{"compound": "the reaction TiCp(NH)* → Ti(Cp)* + NH* on N/Ti-terminated TiN(100)", "method": "rev-vdW-DF2", "remark": "the saddle has no imaginary mode on a rigid slab", "stretched Ti-N bond length in the TS geometry (bond breaking) [Å]": 4.16, "q_Bader(ads) at the TS [e]": -0.22, "ZPE(TS) − ZPE(reactant state) [eV]": -0.02}